Simulation summary

formula; space group; functional; result
MnSe₆Ti₃; R-3; r2SCAN+SOC; "orbital moments (spins along c, Mn) 0.011 μB; orbital moments (spins along c, Se) 0.002 μB; orbital moments (spins along a, Mn) 0.020 μB; orbital moments (spins along a, Se) 0.002 μB"
AlCo₂Fe; P4/mmm; r2SCAN+SOC; "orbital moments (spins along c, Co) 0.045 μB; orbital moments (spins along c, Fe) 0.048 μB; orbital moments (spins along a, Co) 0.038 μB; orbital moments (spins along a, Fe) 0.045 μB"
Co₂GaSc₂; Immm; r2SCAN+SOC; "orbital moments (spins along c, Sc) -0.002 μB; orbital moments (spins along c, Co) 0.048 μB"
LiEu4(CN2)3I3; P63/mmc; r2SCAN+SOC; "orbital moments (spins along c, I) 0.002 μB; orbital moments (spins along a, I) 0.002 μB"
AlFe₂Zr₂; Cmmm; r2SCAN+SOC; "orbital moments (spins along c, Zr) -0.012 μB; orbital moments (spins along c, Fe) 0.049 μB; orbital moments (spins along c, Al) -0.002 μB; orbital moments (spins along a, Zr) -0.013 μB; orbital moments (spins along a, Fe) 0.046 μB; orbital moments (spins along a, Al) -0.002 μB"
Co₃GaY₂; P6₃/mmc; r2SCAN+SOC; orbital moments (spins along a, Y) -0.013 μB
AlGeMn₆; P4/mmm; r2SCAN+SOC; "orbital moments (spins along c, Al) -0.002 μB; orbital moments (spins along a, Al) 0.001 μB"
F₅FeSr; C2/c; r2SCAN+SOC; "orbital moments (spins along b, Fe) 0.012 μB; orbital moments (spins along [1 0 0.27], Fe) 0.010 μB"
FeNi₂; C2/m; r2SCAN+SOC; "orbital moments (spins along b, Fe) 0.053 μB; orbital moments (spins along c, Fe) 0.056 μB"
Sr3Mn2TiO9; P-3m1; r2SCAN+SOC; "orbital moments (spins along c, Mn) -0.015 μB; orbital moments (spins along a, Mn) -0.015 μB"
Fe4Ni5Pt; C2/m; r2SCAN+SOC; "orbital moments (spins along [−0.04 0 1], Pt) 0.082 μB; orbital moments (spins along b, Pt) 0.086 μB"
Ca₂MgMn₂O₈·2H₂O; P-1; r2SCAN+SOC; "orbital moments (spins along [1 0.20 −0.27], Mn) -0.020 μB; orbital moments (spins along [0.65 1 0.94], Mn) -0.018 μB"